According to r2SCAN+rVV10, monolayer PtS2 on a polar monolayer of CuBiP2S6 (√3×√3 on 1×1 cells, rotated by 30°, the polar layer strained to fit, the polar layer's dipole away from PtS2, which lies on its side without the Cu) (remark: not checked against measurements) has a conduction band edge of PtS2 relative to the vacuum below the polar layer of -4.188 eV.